When a (100)-oriented surface of lead diselenide (PbSe2) (I4/mcm) (12.8 Å film) is calculated with r2SCAN+rVV10, the conduction band minimum below the vacuum level is 4.7 eV. When a (110)-oriented surface of BeHgS2 (I-42d) (7.7 Å film) is calculated with TASK, the conduction band minimum below the vacuum level is 3.4 eV. When a two-dimensional structure of tungsten ditelluride (WTe2) (P-6m2) (2 layers) is calculated with LDA+SOC, the conduction band minimum below the vacuum level is 4.0 eV. When the (010) surface of InAlS2 (Ima2) (13.5 Å film) is calculated with DFT-r2SCAN, the conduction band minimum below the vacuum level is 3.7 eV. We ran HSE06@PBE on a (100)-oriented surface of Cd2SeTe (Pmn21) (8.9 Å film) and found that its conduction band minimum below the vacuum level is 3.9 eV. We ran DFT-HSE06 on I substituting for Br (next to 2 Th) in a sheet of SrThBr6 (1 in 24) (remark: doubtful) and found that its conduction band minimum below the vacuum level is 3.5 eV. We ran HSEsol on a (10-10)-oriented surface of GaAl2As3 (P63mc) (6.9 Å film) and found that its conduction band minimum below the vacuum level is 3.7 eV. When a (001)-oriented surface of K2MgH3F (Immm) (13.3 Å film) is calculated with DFT-PBEsol, the conduction band minimum below the vacuum level is 0.6 eV. We ran HSE03 on a (101)-oriented surface of tetragonal rutile vanadium dioxide (4.8 Å film) (remark: doubtful) and found that its conduction band minimum below the vacuum level is 5.0 eV. When a (11-20)-oriented surface of Cd4HgSTe4 (R3m) (6.8 Å film) is calculated with HISS, the conduction band minimum below the vacuum level is 3.7 eV. We ran DFT-PBEsol on a (010)-oriented surface of MgY2HfO6 (P21/c) (11.3 Å film) and found that its conduction band minimum below the vacuum level is 2.5 eV. When the (100) surface of SrAu2SiSe4 (I222) (6.6 Å film) is calculated with PBEsol+D3, the conduction band minimum below the vacuum level is 3.1 eV. When a sheet of Sn2PtS6 (C2/m) (2 layers) is calculated with r2SCAN+D3(BJ), the conduction band minimum below the vacuum level is 4.9 eV. When a two-dimensional structure of Sn3Pt2S10 (C2/m) (1 layer) is calculated with HISS, the conduction band minimum below the vacuum level is 4.5 eV. We ran HSEsol on a two-dimensional structure of W2SeTe3 (remark: doubtful) and found that its conduction band minimum below the vacuum level is 3.8 eV. We ran DFT-r2SCAN on a (100)-oriented surface of SiSn (Pmna) (6.3 Å film, hydrogen-capped) and found that its conduction band minimum below the vacuum level is 3.5 eV.